Compound; Space group; Case; Theory; Remark; Conduction-band effective mass [m_e]; expt.
zinc-blende CdTe; F-43m; +1% biaxial strain in the (001) plane; PBE+D3(BJ); -; 0.06; unstrained CdTe (F-43m): electron mass = 0.11 m_e (298 K)
InAl₂N₃; No. 119; -; GLLB-SC; -; 0.24; -
Li₂CaPbO₄; No. 121; -; PBE; -; 0.57; -
rhombohedral KNbO3; R3m; at 6 GPa; optB88-vdW; -; 0.57; -
KMgBi; P4/nmm; -; revTPSS; -; 0.07; -
GeSi3; P3m1; -1.6% biaxial strain in the (0001) plane; PBEsol; doubtful: the gap is so narrow that the bands may be inverted; 0.24; -
CsBrF₆; No. 148; -; PBEsol; doubtful; 3.07; -
ordered Sc₀.₅Al₀.₅N; No. 123; -1.5% uniaxial deformation along [110], cell otherwise fixed; GLLB-SC; -; 0.34; -
ordered Mg₀.₅Cd₀.₅Se; No. 166; keeping the MgZnSe₂ lattice; PBEsol; -; 0.24; -
LiF; -; -0.5% equibiaxial strain in (111); PBEsol+D3(BJ); -; 0.89; -
perovskite KMgF₃; -; -; PBE; -; 0.52; -
GaAlSb2; P-4m2; +2.4% biaxial strain in the (001) plane; PBEsol+D3(BJ); doubtful: the gap is so narrow that the bands may be inverted; 0.11; -
GaP; -; -; PBE; -; 0.32; electron mass = 0.35 m_e (zincblende, X minimum)
antiperovskite Ca₃NBi; No. 221; -; PBEsol; -; 0.12; -
NaNCO; No. 160; -; WC; -; 0.66; -
cubic BAs; No. 216; -; SCAN; -; 0.29; -
T2-MgAl₂C₂; -; under an applied pressure of 4 GPa; PBEsol; -; 0.35; -
InAl₂As₃; No. 156; -; LDA; -; 0.07; -
stishovite (SiO2); P42/mnm; -1.2% uniaxial strain along [110]; AM05; -; 0.53; SiO2 (amorphous): electron mass = 0.5 m_e (film, tunnelling effective mass, thermally grown thin oxide, Fowler-Nordheim tunnelling)
antifluorite Rb₂S; -; -; r2SCAN; -; 0.36; -
Al4As3Sb; I-42m; -; MS2; doubtful; 0.26; -
NaCl; -; -; PBE+SOC; -; 0.40; -
zinc-blende GaN; -; -; PBE; -; 0.16; electron mass = 0.15 m_e (zincblende, band edge)
hexagonal Li₃P; -; +1.5% equibiaxial strain in (112̄0); WC; -; 0.29; -